{"formula": "amorphous SiOCN with 11 at.% H (Si40O40N18C10H14 model)", "case": "reaction Si-N + H2O → Si-OH + H-N of one molecule with one Si-N bond, one scissile bond (1.75 Å) chosen for a low-lying product state, attacked Si centre bound to 2 O and 2 N, leaving-group N bound to 3 Si at 125° and 126° to the scissile bond", "xc": "r²SCAN+rVV10", "remark": "this method missed its lab check on reaction energies; the glass is a bond-switching model", "reaction energy (from the free gas and the empty glass, negative if favourable) [eV]": -1.59}
{"formula": "amorphous InGaZnO4 surface bearing 6.9 OH groups per nm²", "case": "reaction O-H* + HfCl4 → O-HfCl3* + HCl at a full inhibitor layer of (dimethylamino)trimethylsilane (bound by SiMe3(NMe2) + H* → SiC3H9* + C2H7N; 3.4 per nm²), 1.16 nm² surface unit cell", "xc": "r²SCAN+rVV10", "remark": "not checked against measurements; a product has no bond to the surface, and might desorb; a surface atom is drawn up, over an unknown barrier; one patch of a glass that a learned potential made; the slab has a lower form", "reaction energy (from the separated reactants to the separated products) [eV]": 1.17}
{"formula": "the reaction CHNH2* → CNH2* + H* on Al-terminated Al3Ti(110)", "xc": "r²SCAN+rVV10//rev-vdW-DF2", "remark": "not checked against measurements", "reaction energy (each species adsorbed separately) [eV]": 0.14}
{"formula": "MoO2Br(a) → MoOBr(a) + O(a) on the Mo(111) facet", "xc": "rev-vdW-DF2", "remark": "this method puts whole depositions too far uphill", "reaction energy (each species adsorbed separately) [eV]": 0.33}